Computed values

Task: estimate the DFT (PBEsol) result for InGa$_2$Al$_2$N$_5$ (indium gallium aluminum nitride) (space group R3m) (-0.8% biaxial strain in the (11-20) plane).
Answer: atomic volume 11.7 Å³/atom